{"compound": "Ca3Co2Cu2P4", "space_group": "P-3m1", "method": "DFT-r2SCAN", "density of states at the Fermi energy [per eV per atom]": 0.46}